Calculated properties

Q: What does PBEsol give for SrCa2Ga in P4/mmm?
A: The density of states within about 0.2 eV of the Fermi level is 0.949 states/eV per atom, the shear modulus (Hill average) is 14.38 GPa, the Young's modulus (Hill average) is 35.54 GPa, the elastic constant C11 is 45.41 GPa, the elastic constant C12 is 8.34 GPa and the elastic constant C13 is 14.72 GPa.

Task: estimate the PBEsol result for Cu2CdSnSSe3 in Cm (uniaxial strain ∥ [010]: +3%).
Answer: volume 23.3 Å³/atom